| crystal | case | method | remark | result |
|---|---|---|---|---|
| H2O + Cl → HCl + OH reaction with all species adsorbed on Al/Rh-terminated RhAl(110) | - | rev-vdW-DF2 | not checked against measurements | ΔEr (each adsorbed species calculated separately) 0.87 eV |
| bare TiN(100) | reaction Hf(OiPr)4 → Hf(OiPr)3* + OiPr* (Hf(OiPr)4 = tetraisopropoxohafnium), 1.78 nm² cell | r2SCAN+rVV10 | not checked against measurements | ΔEr for forming the adsorbed products from the non-interacting reactants, with the surface annealed -2.68 eV |